1. Cd₃Te₂Se in I-4m2, no. 119: r2SCAN+rVV10 density 5.73 g/cm³, cohesive energy 2.53 eV/atom
2. Sr₃Ag₂Sn₃ in Cmcm, no. 63: r2SCAN+rVV10 density 6.04 g/cm³, energy above competing phases 33 meV/atom, cohesive energy 3.43 eV/atom, states at Fermi level 0.44 per eV per atom
3. Cs2BaP2O7 in P21/c: r2SCAN+rVV10 density 4.37 g/cm³, energy above competing phases -8 meV/atom, cohesive energy 5.33 eV/atom
4. NiV₂Se₄ in P-3m1, no. 164: r2SCAN+rVV10 density 6.33 g/cm³, energy above competing phases 170 meV/atom, cohesive energy 4.31 eV/atom, states at Fermi level 0.51 per eV per atom
5. Zr₃Te₂S₄ in P-3m1, no. 164: r2SCAN+rVV10 density 4.81 g/cm³, energy above competing phases 29 meV/atom, cohesive energy 5.44 eV/atom, states at Fermi level 0.20 per eV per atom
6. hexagonal Mg₂Ni in P6₂22, no. 180: r2SCAN meta-GGA density 3.55 g/cm³, energy above competing phases -31 meV/atom, cohesive energy 2.81 eV/atom, states at Fermi level 0.47 per eV per atom; vs observed: density = 3.46 g/cm³ (Mg2Ni type)
7. PrPd₅Al₂ in I4/mmm, no. 139: r2SCAN meta-GGA density 9.22 g/cm³, energy above competing phases -25 meV/atom, states at Fermi level 0.26 per eV per atom
8. MgZnSn in F-43m, no. 216: r2SCAN meta-GGA density 5.34 g/cm³, cohesive energy 2.27 eV/atom, states at Fermi level 0.192 per eV per atom
9. La₃TlN in Pm-3m, no. 221: r2SCAN+rVV10 density 7.90 g/cm³, cohesive energy 4.99 eV/atom, states at Fermi level 0.437 per eV per atom
10. Cu₄O(AsO₄)₂ in P2₁/c, no. 14: r2SCAN meta-GGA density 5.18 g/cm³, cohesive energy 4.13 eV/atom
11. Zr2Fe3Si in P63/mmc: r2SCAN meta-GGA density 7.15 g/cm³, energy above competing phases -4 meV/atom, cohesive energy 5.46 eV/atom, states at Fermi level 0.43 per eV per atom
12. silicocarnotite-type Ca₃Y₂Si₃O₁₂: r2SCAN meta-GGA density 3.76 g/cm³, energy above competing phases -2 meV/atom, cohesive energy 6.59 eV/atom
13. Ti2AsTe2 in R-3m: r2SCAN meta-GGA density 5.91 g/cm³, energy above competing phases -3 meV/atom, cohesive energy 4.28 eV/atom, states at Fermi level 0.45 per eV per atom
14. Fe5Co6Al in Immm: r2SCAN meta-GGA density 7.99 g/cm³, energy above competing phases 1 meV/atom, cohesive energy 4.88 eV/atom, states at Fermi level 0.19 per eV per atom
15. Zr₃Cu₃O in Fd-3m, no. 227: r2SCAN meta-GGA density 7.72 g/cm³, energy above competing phases 52 meV/atom, cohesive energy 5.42 eV/atom, states at Fermi level 0.75 per eV per atom
16. AgCuInGaTe₄ in I-4, no. 82: r2SCAN meta-GGA density 5.90 g/cm³, energy above competing phases 6 meV/atom, cohesive energy 2.99 eV/atom
17. In8Ga16Al7SbO48 in C2, no spin: r2SCANh density 5.79 g/cm³
18. Ba₂InGaO₅ in Imma, no. 74: r2SCAN meta-GGA density 6.33 g/cm³, energy above competing phases -27 meV/atom, cohesive energy 5.09 eV/atom
19. Co₅Ga in C2/m, no. 12: r2SCAN meta-GGA density 8.93 g/cm³, energy above competing phases 41 meV/atom, cohesive energy 4.43 eV/atom, states at Fermi level 0.71 per eV per atom
20. Ba₂AuScO₄ in P4/mmm, no. 123: r2SCAN meta-GGA density 6.79 g/cm³, energy above competing phases -41 meV/atom, cohesive energy 5.61 eV/atom
21. PbHoCuSe3 in Pnma: r2SCAN meta-GGA density 7.70 g/cm³, energy above competing phases -8 meV/atom; vs observed: PbHoCuSe3 (orthorhombic): density = 7.827 g/cm³ (X-ray)
22. BiGa₂Se₄ in P4/nnc, no. 126: r2SCAN meta-GGA density 5.62 g/cm³, energy above competing phases -35 meV/atom, cohesive energy 3.22 eV/atom
23. TaRhSi in Pnma: r2SCAN meta-GGA density 11.92 g/cm³, energy above competing phases -150 meV/atom, cohesive energy 6.91 eV/atom, states at Fermi level 0.17 per eV per atom
24. MgNb₁₈Ga₁₁ in C2, no. 5: r2SCAN meta-GGA density 8.08 g/cm³, energy above competing phases 48 meV/atom, cohesive energy 5.32 eV/atom, states at Fermi level 0.40 per eV per atom
25. LiSbSe2 in C2/c: r2SCAN+rVV10 density 5.05 g/cm³, energy above competing phases -3 meV/atom, cohesive energy 3.17 eV/atom
26. Sc₂GaTe in Cmcm, no. 63: GGA-PBEsol density 5.49 g/cm³, energy above competing phases -4 meV/atom, states at Fermi level 0.75 per eV per atom
27. CuAu-ordered InGaSb₂: r2SCAN+rVV10 density 5.64 g/cm³, energy above competing phases 17 meV/atom, cohesive energy 3.00 eV/atom
28. ScIrO₄ in P2/c, no. 13: r2SCAN meta-GGA density 7.35 g/cm³, energy above competing phases 74 meV/atom, cohesive energy 5.76 eV/atom, states at Fermi level 0.21 per eV per atom
29. CaWN3 in C2/m: r2SCAN meta-GGA density 6.10 g/cm³, energy above competing phases 103 meV/atom, cohesive energy 5.68 eV/atom
30. TlLaTe₂ in R-3m, no. 166: r2SCAN+rVV10 density 6.63 g/cm³, energy above competing phases -5 meV/atom, cohesive energy 4.20 eV/atom
31. Ti₂Rh₆B in Fm-3m, no. 225: r2SCAN meta-GGA density 10.00 g/cm³, energy above competing phases -62 meV/atom, cohesive energy 6.09 eV/atom, states at Fermi level 0.56 per eV per atom
32. FeSn₄ in P4/mmm, no. 123: r2SCAN meta-GGA density 7.29 g/cm³, energy above competing phases 136 meV/atom, cohesive energy 3.41 eV/atom, states at Fermi level 0.35 per eV per atom